Simulation summary

dissociation of adsorbed CH2CHCHCH2O into adsorbed CH2CHCHCH2 and O on Ru(10-15) / harmonic transition-state theory on r2SCAN+rVV10//rev-vdW-DF2 (remark: the same calculation in rev-vdW-DF2 missed its lab check on barriers) / log10 of the forward rate constant in s⁻¹ (200 °C) 4.2 / log10 of the forward rate constant in s⁻¹ (300 °C) 5.8 / log10 of the forward rate constant in s⁻¹ (400 °C) 7.0 / log10 of the backward rate constant in s⁻¹ (300 °C, per site at unit coverages) -6.7
lanthanum-doped wurtzite Al0.67Sc0.33N (8.33% of cation sites), (0001) epitaxial film, -2% biaxial strain, alloy modeled by one Al28Sc16La4N48 SQS, polarization reversal of 48 formula units along the lowest path found without constraints / HSE06 on r2SCAN+rVV10 geometries / theoretical band gap (at the transition state) 3.6 eV
greenockite (CdS), Co_Cd / r2SCAN+rVV10 with HSE06 band edges (remark: such peaks were too low in GaN; this method missed its lab check on levels) / emission peak if radiative (electron capture at charge +1) 1.74 eV
reaction between H3PO4 and GeF(OH)2(OSiH3) in aqueous solution giving P(O)(OH)2(OGeF(OH)2) and SiH3(OH), undissociated solutes at 1 mol L⁻¹ in pure water, no explicit solvent molecules / ωB97M-V/SMD//B3LYP-D4 (remark: checked against only a few measurements) / Gibbs energy of reaction at 25 °C 7.7 kJ/mol / electronic energy of reaction 0.4 kJ/mol
C2H2* + O* → CHC* + OH* on Mo(110) / harmonic transition-state theory on r2SCAN+rVV10//rev-vdW-DF2 (remark: the same calculation in rev-vdW-DF2 missed its lab check on barriers) / log10 of the forward rate constant in s⁻¹ (200 °C, per site at unit coverages) -5.0 / log10 of the forward rate constant in s⁻¹ (300 °C, per site at unit coverages) -1.8 / log10 of the forward rate constant in s⁻¹ (400 °C, per site at unit coverages) 0.4 / log10 of the backward rate constant in s⁻¹ (300 °C, per site at unit coverages) 7.6
bare (110) face of copper, HfCl4 adsorbed, lateral cell area 1.08 nm², under 10 Pa of gas / transition-state theory on rev-vdW-DF2//r2SCAN+rVV10 (remark: this method missed its lab check on desorption) / log10 of the equilibrium fractional coverage by the intact molecule, ignoring reactions (250 °C) 0.0
amorphous In-Ga-Zn oxide (In:Ga:Zn = 3:2:1), O atom (bonded to 3 In and 1 Zn; to 2 In and 1 Zn without the defect; 3.59 Å from the defect) at an O vacancy (charge +2; the missing O was bonded to 4 In; nearest metals In at 2.4 Å, In at 2.6 Å, In at 2.6 Å, In at 2.7 Å and Ga at 3.8 Å) / HSE06 on r2SCAN geometries (remark: such values missed their lab check; a learned potential made the glass) / quadrupole coupling C_Q of ¹⁷O 3.45 MHz
free-standing (111) slab of polar orthorhombic (Pca21) Hf0.5Zr0.5O2 with 4 cation layers, polar axis: c, ordering: alternate Hf and Zr planes, cell area: 45 Å², adsorbed per face: 4 H2O/cell, positive-to-negative face transfer: 1 H⁺/cell / one-shot HSE06 on r2SCAN+rVV10 orbitals and geometries (remark: not checked against measurements; some molecules are loosely bound and turn easily; sensitive to the arrangement of H) / change in ionisation energy from the bare film (from the bulk band edge, mean of both faces) -1.68 eV
polycrystalline RuAl line of CsCl type with a 0.5 nm non-conducting liner, trench AR 2, 295 K, non-specular walls, grains one line-width long / LAK + a Boltzmann-Landauer line model (remark: not checked against measurements; some of the line model's inputs missed their lab checks; the grain boundaries' resistance may not be converged; a grain boundary is taken without spin, though a magnetic state lies lower; another form of a grain boundary would change it) / resistance per length (8 nm wide trench) 3390 Ω/μm / resistance per length (10 nm wide trench) 1730 Ω/μm / resistance per length (15 nm wide trench) 540 Ω/μm / resistance per length (20 nm wide trench) 246 Ω/μm / resistance per length (50 nm wide trench) 24.6 Ω/μm
Ar/V_C-graphene (one Ar atom, single vacancy, free-standing sheet), bound by physisorption / RPBE-D3(0) on r2SCAN+rVV10 geometries / net spin moment 1.96 μB
hydroxylated monoclinic ZrO2(-111), with 4.5 bridging OH per nm², reaction MoO2Br2 → MoO2Br* + Br*, 1.33 nm² cell / ωB97M-V//r2SCAN+rVV10 (remark: r2SCAN+rVV10 missed its lab check on barriers; an approximate top, which may be no true saddle; an unconfirmed saddle) / transition-state energy (relative to the separated reactants) -2.72 eV
loss of one Br atom from adsorbed SiBr2Cl2 to the surface, forming SiBrCl2* and Br*, on Si-terminated WSi2(112) in the tetragonal phase / RPBE//rev-vdW-DF2 (remark: the reactant is unbound in this method, so this means little) / activation barrier from the adsorbed reactant 0.58 eV